DFT results

Task: estimate the MACE-MPA-0 (machine-learned potential) result for IrNiSi2 (Pmc21, orthorhombic).
Answer: softest optical mode frequency at q = 0 (negative if unstable) 89.17 1/cm

Q: What does PW91 give for a neutral missing magnesium atom in ordered MgGa1.5Al0.5O4 (Imm2, orthorhombic) (28-atom simulation cell, with respect to the elemental phases) (remark: doubtful: it includes the strain energy of another functional's geometry)?
A: The E_f is 8.68 eV.

Task: estimate the SevenNet-0 (machine-learned potential) result for Sc5AlN6 (C2/m).
Answer: enthalpy of formation -1.80 eV per atom

Task: estimate the HSE06 result for the (11-20) surface of ScAlN2 (P3m1) (5.0 Å film).
Answer: valence band maximum below the vacuum level 4.93 eV

Q: What does PBE give for a tin substitutional on antimony in CaMn2Sb2 (P-3m1, trigonal) (1 out of 12) (remark: doubtful)?
A: The total magnetization of the cell is 0.109 μB and the maximum spin magnetic moment on a single atom is 3.833 μB.

Q: What does PBEsol give for R8 germanium?
A: The density of states within about 0.4 eV of the Fermi energy is 0.148 states/eV per atom.

Task: estimate the PBEsol result for FeNiB2 (I-4m2, tetragonal).
Answer: unit-cell edge length a 2.925 Å and c-axis lattice parameter 14.54 Å

Q: What does LDA give for ordered Ge0.5Si2Sn0.5C2 (P3m1, trigonal)?
A: The density of states within about 0.4 eV of the Fermi energy is 0.140 states/eV per atom.